* tetragonal Co₆TaHfSc₄ (I4/mmm): PBEsol+DMFT maximum long-time d-shell magnetic moment in the paramagnetic phase 0.390 Bohr magnetons, maximum short-time (τ = 0) d-shell moment 1.466 Bohr magnetons, effective mass enhancement 1.644
* trigonal RaAs₂O₆ (P3̄1m): SOGGA formation energy from the elements -1.8 eV/atom
* monoclinic MoBa₃O₆ (C2/m), +6.75% shear deformation between [100] and [010]: PBEsol (remark: doubtful) CBM effective mass 0.82 m_e
* CuMnS2 (P63/mmc), on the lattice of CuCoS2: PBEsol+SOC magnetization M 0.5 Bohr magnetons per atom
* C2HgN2 (I-42d), at 6 GPa: HSE06+BSE exciton binding energy (lowest direct state) 1.123 eV, energy of the first bright exciton 4.968 eV, refractive index n at 589 nm with electron-hole interaction 1.901; vs experimental value: C2HgN2 (I-42d) at ambient pressure: refractive index = 1.645 (at 589 nm, 298 K)
* orthorhombic AlLaBaO₄ (Imma): PBEsol CBM effective mass 0.59 m_e
* PdNbSe (P213): r²SCAN DOS within ~0.4 eV of EF 0.980 states/eV per atom
* tetragonal Zr₅S₄ (I4/m), (001)-plane biaxial strain: +1.5%: PBEsol calculated VBM–CBM gap 0.0 eV
* Zr4NO (I41md): PBEsol V/N 16 Å³/atom
* orthorhombic Cu₂GeS₃ (Imm2), under biaxial strain of +1.5% in the (001) plane, other dimensions fixed: PBEsol DOS within ~0.2 eV of EF 0.119 states/eV per atom, E_strained − E_unstrained 4.249 meV atom⁻¹, mean biaxial stress (tension positive) 2.585 GPa
* monoclinic Sn₂In₅ (C2/m): MACE-MPA-0 (machine-learned potential) (remark: doubtful: it relaxed to a cell whose proportions differ from the given one's by over 8%) lowest ω_opt(Γ) (< 0 if imaginary) 32.23 cm⁻¹
* monoclinic PuNaKCl₆ (Cm): PBEsol+SOC largest single-site spin moment (m_max) 3.837 Bohr magnetons, maximum on-site orbital magnetic moment (absolute value) 2.925 Bohr magnetons
* LuSbO4 (I41/amd): PET-MAD-S 1.6+D3(BJ) (machine-learned potential) (remark: without LO-TO splitting) highest optical phonon frequency at Γ 845 cm⁻¹
* HgCu5 (P-62m): HSE06 formation energy from the elements 0.0 eV/atom
* tetragonal Au₅Ru₄ (I4/mmm): r2SCAN+rVV10 formation energy from the elements 0.3 eV/atom
* rhombohedral CrAg₃Sc₃Se₈ (R3̄m): HSE06 (remark: doubtful: it includes the strain energy of another functional's geometry) formation energy from the elements -1.1 eV/atom